DFT results

Calculations on the (110) surface of tetragonal Au4Ta (I4/mmm, No. 139) (8.2 Å slab) with r²SCAN+D3(BJ) yield a density of states within about 0.2 eV of the Fermi energy of 0.557 states/eV per atom. Calculations on an atomically thin sheet of triclinic In2Sb2Se3Te3 (P1, No. 1) (thickness of 2 layers) with HISS yield a density of states within about 0.2 eV of the Fermi energy of 0.178 states/eV per atom. Calculations on Cs2NaFeH6 (P-3m1) with r²SCAN yield a density of states within about 0.2 eV of the Fermi energy of 0.533 states/eV per atom, a spin polarisation of the electronic states near the Fermi level of -100 % and a maximum site-projected spin moment of 1.107 μ_B. Calculations on a (101) film of WSi (about 11 Å thick, with C for the outermost Si) with HSE yield a density of states within about 0.2 eV of the Fermi energy of 0.240 states/eV per atom. With mBEEF, we obtain for the (100) surface of D022 Ni3W (7.1 Å slab) a density of states within about 0.2 eV of the Fermi energy of 0.675 states/eV per atom. With HSE, we obtain for the (110) surface of tetragonal Hf2IrTa (P4/mmm, No. 123) (4.6 Å slab) a density of states within about 0.2 eV of the Fermi energy of 0.572 states/eV per atom. Calculations on the (10-10) surface of rhombohedral Cu2IrSc4Zn (R-3m, No. 166) (4.0 Å slab) with r²SCAN+D3(BJ)-ATM yield a density of states within about 0.2 eV of the Fermi energy of 0.924 states/eV per atom. Calculations on tetragonal Ag3Zr4 (I4/mmm, No. 139) with r²SCAN+SOC yield a density of states within about 0.2 eV of the Fermi energy of 0.542 states/eV per atom. With HISS, we obtain for the (10-10) surface of hexagonal Cu4Ge2Mn3 (P-62m, No. 189) (12.0 Å slab) a density of states within about 0.2 eV of the Fermi energy of 0.259 states/eV per atom, a spin polarisation of the electronic states near the Fermi level of -25.04 % and a maximum site-projected spin moment of 4.396 μ_B. With HSE, we obtain for the (100) surface of orthorhombic SnZr2 (Pnma, No. 62) (8.9 Å slab) a density of states within about 0.2 eV of the Fermi energy of 0.872 states/eV per atom. With HSE, we obtain for the (001) surface of CoRuP2 (P21/m) (11.5 Å film) (remark: doubtful) a density of states within about 0.2 eV of the Fermi energy of 0.157 states/eV per atom. With PBEsol+U+SOC, we obtain for the (10-10) surface of GdPdSb (P63mc) (3.9 Å film) a density of states within about 0.2 eV of the Fermi energy of 0.439 states/eV per atom, a maximum site-projected spin moment of 6.943 μ_B and a highest atom-resolved orbital moment mL in absolute value of 0.009 μ_B. With r²SCAN, we obtain for the (10-11) surface of rhombohedral Mo2Ta2W3 (R-3m, No. 166) (11.4 Å slab) a density of states within about 0.2 eV of the Fermi energy of 0.674 states/eV per atom. Calculations on the (10-10) surface of hexagonal Co2Sc (P63/mmc, No. 194) (8.2 Å slab) with HSE yield a density of states within about 0.2 eV of the Fermi energy of 0.306 states/eV per atom, a spin polarisation of the electronic states near the Fermi level of 11.22 % and a maximum site-projected spin moment of 2.122 μ_B. With DFT-LDA, we obtain for an atomically thin sheet of monoclinic ordered Zr0.5Ti0.5Te2 (C2/m, No. 12) (number of layers: 1) (remark: doubtful) a density of states within about 0.2 eV of the Fermi energy of 0.356 states/eV per atom. With r²SCAN, we obtain for orthorhombic Ni3Sn (Pmmn, No. 59) a density of states within about 0.2 eV of the Fermi energy of 0.618 states/eV per atom. With r²SCAN, we obtain for tetragonal Ag3Al2Cu (P4mm, No. 99) a density of states within about 0.2 eV of the Fermi energy of 0.237 states/eV per atom. Calculations on the (100) surface of Sc2Zn (Pnma) (6.1 Å film) with GGA-PBEsol yield a density of states within about 0.2 eV of the Fermi energy of 1.389 states/eV per atom. Calculations on the (100) surface of tetragonal GeMgV (P4/nmm, No. 129) (5.7 Å slab) with TASK (remark: doubtful) yield a density of states within about 0.2 eV of the Fermi energy of 0.434 states/eV per atom, a spin polarisation of the electronic states near the Fermi level of 2.82 % and a maximum site-projected spin moment of 2.215 μ_B. Calculations on the (11-20) surface of rhombohedral AuInSn2 (R3m, No. 160) (4.3 Å slab) with GGA-PBEsol (remark: doubtful) yield a density of states within about 0.2 eV of the Fermi energy of 0.496 states/eV per atom. With vdW-DF2, we obtain for the (100) surface of LuPb2 (I4/mmm) (9.6 Å film) a density of states within about 0.2 eV of the Fermi energy of 1.015 states/eV per atom. With r²SCAN+D3(BJ)+SOC, we obtain for the (110) surface of tetragonal Ag2Au3 (P4/m, No. 83) (18.0 Å slab) a density of states within about 0.2 eV of the Fermi energy of 0.251 states/eV per atom. With r²SCAN, we obtain for the (100) surface of MgPd2 (Pnma) (10.9 Å film) a density of states within about 0.2 eV of the Fermi energy of 0.370 states/eV per atom. Calculations on CaAu2AgAl2 (P-3m1) with GGA-PBEsol yield a density of states within about 0.2 eV of the Fermi energy of 0.332 states/eV per atom, a GH of 35.24 GPa, an isotropic Young's modulus in the Voigt–Reuss–Hill (VRH) scheme of 91.13 GPa, a C11 of 171.3 GPa, a C12 of 74.24 GPa and a C13 of 54.80 GPa. Calculations on AuO (C2/c) with DFT-LDA yield a density of states within about 0.2 eV of the Fermi energy of 0.242 states/eV per atom. Calculations on tetragonal Cu2Hf3Ru (P4/mmm, No. 123) with optB88-vdW yield a density of states within about 0.2 eV of the Fermi energy of 0.992 states/eV per atom. Calculations on tetragonal ordered Hf0.5Ti1.5Pd (P4mm, No. 99) with TM yield a density of states within about 0.2 eV of the Fermi energy of 0.688 states/eV per atom. With GGA-PBEsol, we obtain for the (110) surface of AgAl (P4/mmm) (10.1 Å film) (remark: doubtful) a density of states within about 0.2 eV of the Fermi energy of 0.409 states/eV per atom. Calculations on the (110) surface of cubic CoHfRuSc (F-43m, No. 216) (8.9 Å slab) with optB86b-vdW yield a density of states within about 0.2 eV of the Fermi energy of 0.794 states/eV per atom. With GGA-PBEsol, we obtain for the (100) surface of tetragonal Al2Au2Y (I4/mmm, No. 139) (6.1 Å slab) a density of states within about 0.2 eV of the Fermi energy of 0.665 states/eV per atom. With r²SCAN, we obtain for the (11-20) surface of rhombohedral CoFe2Ni (R3m, No. 160) (3.7 Å slab) a density of states within about 0.2 eV of the Fermi energy of 0.738 states/eV per atom, a spin polarisation of the electronic states near the Fermi level of -62.39 % and a maximum site-projected spin moment of 3.176 μ_B. With GGA-PBEsol, we obtain for the (101) surface of tetragonal BNi2Rh4Ti2 (I4/mmm, No. 139) (4.4 Å slab) a density of states within about 0.2 eV of the Fermi energy of 1.380 states/eV per atom.